Formula  Symmetry  System  Method  Remark  Result
Zn substituting for Al at the Σ3 (111)[1-10] symmetric tilt grain boundary in CsCl-type NiAl  -  one solute atom per 0.57 nm²  PBEsol  not checked against measurements  E_seg at the most stable segregation site, relative to a substitutional site in bulk NiAl (negative if bound) 0.01 eV
aqueous etch step in which water breaks the Ge-O bond of Ge(OH)₃-OSiH₃ (cluster model for SiGe oxide)  -  +6 explicit H2O, pure H2O, associative  r²SCAN-D4/SMD//B3LYP-D4  this method missed its lab check; the change with temperature is unreliable  common logarithm of the transition-state theory (TST) rate per bond per second in pure water at 80 °C 6.1; common logarithm of the transition-state theory (TST) rate per bond per second in pure water at 160 °C 5.4
4H-silicon carbide  P63mc  Er on the C site, 4H polytype, C k site, charge state +2, 1 unpaired electron, Er relaxed off-site  r²SCAN + T-matrix  not checked against measurements; the defect's scattering is probably a little low; a charged defect's resonance can depend on the cell's size; leaves out scattering by the defect's spin or reorientation  f_res,min from the phonon scattering phase shifts, sharp or broad resonance 2.2 THz
amorphous 3:1:2 indium-gallium-zinc oxide  -  Zn atom (bonded to 4 O; 3.25 Å from the defect) at an O vacancy holding one H (charge -1; as H on metal; the missing O was bonded to 3 In and 1 Ga; nearest metals In at 2.0 Å, Ga at 2.1 Å, In at 2.2 Å, In at 2.2 Å and Zn at 3.3 Å)  r²SCAN  such values missed their lab check; a learned potential made the glass; it may ionize in a larger cell; metals trap two of the electrons, and in HSE06 such forms are almost never as stable as charge +1  QCC C_Q for Zn-67 10.0 MHz; EFG asymmetry parameter η 0.43